Computed values

[r2SCAN] BaIr2 in Fd-3m, (111) surface: surface energy σ = 0.54 J/m2
[vdW-DF-cx] Cs2SnO2 in P21/m, (100) surface: surface energy σ = 0.21 J/m2
[r2SCAN+rVV10] Ga2BaSiTe6 in No. 97, (110) surface plane: surface energy σ = 0.34 J/m2
[r2SCAN] barium nickel phosphide (Ba2NiP) in No. 63, (100) surface plane, spin-restricted: surface energy σ = 0.36 J/m2
[r2SCAN+rVV10] cesium ruthenium phosphide (CsRu2P2) in No. 123, (001) surface plane (remark: perhaps lowered by a distortion): surface energy σ = 0.50 J/m2
[r2SCAN+rVV10] cesium protactinium oxide (CsPaO3) in No. 12, (001) surface plane, alt. termination (remark: may be polar): surface energy σ = 0.84 J/m2
[r2SCAN] Ti2Nb2CuZn in P4mm, (001) surface: surface energy σ = 1.75 J/m2
[r2SCAN] KP4N7 in Pmn21, (111) surface (remark: may be polar): surface energy σ = 1.50 J/m2
[PBE] MnP-type WP, (101) surface plane: surface energy σ = 1.45 J/m2
[r2SCAN] A15 Mo3Ge, (210) surface plane: surface energy σ = 2.68 J/m2
[PBE] YPb2 in Cmcm, (130) surface: surface energy σ = 0.70 J/m2
[r2SCAN] HfSi2 in Fddd, (111) surface: surface energy σ = 1.37 J/m2
[PBE] Y-Ag compound YAg in No. 221, (111) surface plane: surface energy σ = 1.08 J/m2
[r2SCAN] neodymium magnesium titanium oxide (Nd2MgTiO6) in No. 148, (11-20) surface plane: surface energy σ = 1.24 J/m2
[r2SCAN] silver telluride (AgTe) in No. 225, (100) surface plane: surface energy σ = 0.27 J/m2
[r2SCAN+rVV10] lead magnesium iodide (PbMgI4) in No. 10, (100) surface plane: surface energy σ = 0.09 J/m2